DFT results

r2SCAN meta-GGA run on SrO2 in #1 finished: G-modulus = 35 GPa, elastic modulus (E) = 90 GPa
r2SCAN meta-GGA run on MgOs2Zn5 in #38 finished: G-modulus = 42 GPa, elastic modulus (E) = 114 GPa
r2SCAN meta-GGA run on Sc5Ti10N18 in #12 finished: G-modulus = 153 GPa, elastic modulus (E) = 368 GPa
r2SCAN+U run on Mo3O8 in P21/c finished: G-modulus = 14 GPa, elastic modulus (E) = 35 GPa
r2SCAN meta-GGA run on Cu2Cr3TeS4 in #191 finished: G-modulus = 13 GPa, elastic modulus (E) = 36 GPa
GGA-PBEsol run on MoMnC in P21/c finished: G-modulus = 115 GPa, elastic modulus (E) = 298 GPa
r2SCAN meta-GGA run on Rh4As3 in Pnma finished: G-modulus = 62 GPa, elastic modulus (E) = 167 GPa
r2SCAN+U+rVV10 run on CuZn9O10 in #1 finished: G-modulus = 26 GPa, elastic modulus (E) = 74 GPa
r2SCAN+D4 run on TiSb2 in #140 finished: G-modulus = 57 GPa, elastic modulus (E) = 144 GPa
r2SCAN meta-GGA run on Li3AsO4 in Pmn21 finished: G-modulus = 41 GPa, elastic modulus (E) = 103 GPa
r2SCAN meta-GGA run on Cu5In2Ga3S10 in #82 finished: G-modulus = 34 GPa, elastic modulus (E) = 88 GPa
r2SCAN meta-GGA run on BaPtI4 in #140 finished: G-modulus = 8 GPa, elastic modulus (E) = 20 GPa
r2SCAN meta-GGA run on ZnBe3O4 in #121 finished: G-modulus = 115 GPa, elastic modulus (E) = 289 GPa
r2SCAN meta-GGA run on MnPdGe in #62 finished: G-modulus = 33 GPa, elastic modulus (E) = 90 GPa
r2SCAN meta-GGA run on Lu2Ta3ReRu8OsSn5 in #25 finished: G-modulus = 105 GPa, elastic modulus (E) = 269 GPa
r2SCAN meta-GGA run on Cs2KZrSF5 in #107 finished: G-modulus = 11 GPa, elastic modulus (E) = 28 GPa